Simulation summary

orthorhombic CaYAl₃O₇ (Cmm2) by DFT-r2SCAN => volume 12.4 Å3/atom
monoclinic ZnNi₄O₅ (C2/m) by r2SCAN+U => volume 9.3 Å3/atom
Hf3Rh2CuGaAl2 (Amm2) by DFT-r2SCAN => volume 16.5 Å3/atom
monoclinic Rh₇Pt₅ (C2/m) by DFT-r2SCAN => volume 14.4 Å3/atom
Fe2Pt8Zn (C2/m) by DFT-r2SCAN => volume 14.7 Å3/atom
monoclinic Na₃Tl₂US₆ (C2/m) by DFT-r2SCAN => volume 24.1 Å3/atom
La3Al3Ge2 (Cmcm) by DFT-r2SCAN => volume 25.5 Å3/atom
monoclinic K₃Sr₂AmO₆ (C2/m) by DFT-r2SCAN => volume 17.4 Å3/atom